First-principles data

Calculations on monoclinic Ga2AlAg3O6 [#12] (-1% uniaxial strain along [001]) with GGA-PBEsol yield a minimum optical phonon frequency ω_min at the Γ point (imaginary modes negative) of 86.91 cm⁻¹.